First-principles data

formula	theory	result
(112̄) orthorhombic YNiO₃ surface	r2SCAN meta-GGA	surface energy 1.46 J/m²
(112̄2) Ni2In-type Rb₂S surface	r2SCAN meta-GGA	ionization potential 2.34 eV